When a (10-10)-oriented Cd3MgZn2O6 surface (P31m, no. 157) (15.2 Å film) is calculated with HSE06@PBE, the ionization potential is 6.9 eV.